Simulation summary

With PET-MAD-S 1.6 (machine-learned potential), we obtain for trigonal WSiC2 (space group P3m1, No. 156) a Voigt–Reuss–Hill shear modulus of 81.35 GPa, a Young's modulus (Voigt–Reuss–Hill average) of 219.1 GPa, a stiffness matrix element C11 of 372.6 GPa, a stiffness matrix element C12 of 158.7 GPa, a stiffness matrix element C13 of 142.3 GPa and a stiffness matrix element C33 of 530.6 GPa.